Calculated properties

Within BEEF-vdW, Zr2Co3NiSi4 in C222, orthorhombic is found to have an average DOS within approximately ±0.2 eV of the Fermi level of 0.580 states/eV per atom, a spin polarization near EF of -3.02 % and a largest single-site spin moment (m_max) of 0.166 Bohr magnetons. MnFeGe in Pmmn (at 8 GPa) was studied in HSE06, where its average DOS within approximately ±0.2 eV of the Fermi level equals 0.404 states/eV per atom, its spin polarization near EF equals -18.63 % and its largest single-site spin moment (m_max) equals 3.945 Bohr magnetons.